First-principles data

[LDA] monoclinic ordered Na2AlScTe1.5Se2.5 in Cm: electron effective mass = 0.35 mₑ
[WC] MgHgS2 in Pmn21: electron effective mass = 0.17 mₑ
[LDA] tetragonal Cs4Sn3PbBr12 in I4/m: electron effective mass = 0.16 mₑ
[MGGAC] trigonal CdZn5Se4S2 in P31m: electron effective mass = 0.20 mₑ
[r²SCAN] rhombohedral ZnReF6 in R-3: electron effective mass = 2.84 mₑ
[LDA] orthorhombic HRhS2 in Pmn21: electron effective mass = 0.28 mₑ
[r²SCAN] orthorhombic RbKMgSnTe4 in I222: electron effective mass = 0.42 mₑ
[rSCAN] monoclinic La2BiSbO8 in C2: electron effective mass = 0.54 mₑ
[r²SCAN] In6Al3GaP10 in Pm: electron effective mass = 0.18 mₑ
[rev-vdW-DF2] Mo4S3Te5 in Cm (remark: doubtful: the gap is so narrow that the bands may be inverted): electron effective mass = 0.65 mₑ
[PBEsol] monoclinic K6Na6BiSb3 in Cm (remark: doubtful: the gap is so narrow that the bands may be inverted): electron effective mass = 0.07 mₑ
[SOGGA11] monoclinic In2Sb4S8ClF in Cm: electron effective mass = 0.34 mₑ
[vdW-DF-C09] cubic MgZrRhIn in F-43m: electron effective mass = 0.70 mₑ
[HISS] Sn2PtS4Se2 in Cm, sheet, 1 layer (remark: doubtful): electron effective mass = 0.75 mₑ
[r2SCAN+rVV10] trigonal PbB2O3F2 in P31m: electron effective mass = 0.96 mₑ
[HSE06] Ba5SrTiO8 in Immm: electron effective mass = 0.64 mₑ
[rVV10] triclinic BaBi2F12 in P-1, two-dimensional crystal, 2 layers thick: electron effective mass = 1.02 mₑ
[r²SCAN] tetragonal ordered Sr0.8Ca0.2Te in I4/mmm (remark: doubtful): electron effective mass = 0.36 mₑ
[PBEsol] AgAlSTe in Cc: electron effective mass = 0.14 mₑ
[r²SCAN] orthorhombic ordered Si0.75Ge0.25O2 in P21212: electron effective mass = 0.56 mₑ
[TM] orthorhombic PbGeO4 in Pnc2: electron effective mass = 0.15 mₑ
[rVV10] monoclinic N2S3Cl2 in P21, two-dimensional crystal, 1L: electron effective mass = 0.93 mₑ
[r²SCAN] monoclinic InAl2Ga3PAs5 in Cm: electron effective mass = 0.08 mₑ
[GLLB-SC] monoclinic ordered Hf0.5Zr0.5SSe in Pm, two-dimensional crystal, 2 layers thick (remark: doubtful): electron effective mass = 0.48 mₑ
[r2SCAN+D3(BJ)] tetragonal LiAlTe2 in I-42d: electron effective mass = 0.38 mₑ
[r²SCAN] monoclinic ordered In0.25Ga0.75VO4 in C2: electron effective mass = 1.98 mₑ
[HSE06] orthorhombic ordered Sn0.5Ge0.25Si0.25O2 in Imm2: electron effective mass = 0.28 mₑ
[PBEsol+D3(BJ)] monoclinic ordered Cd0.25Hg0.25Zn0.5Se in Pm: electron effective mass = 0.05 mₑ
[LDA] monoclinic Cs2BaCd2O4 in C2/m: electron effective mass = 0.36 mₑ
[r2SCAN-L] CaSn2Br6 in C2/m, sheet, 2 layers: electron effective mass = 0.48 mₑ
[PBEsol] tetragonal Ga2AlNP2 in I-4m2: electron effective mass = 0.15 mₑ
[LDA] orthorhombic SiP2 in Pnma, two-dimensional crystal, 1L: electron effective mass = 0.26 mₑ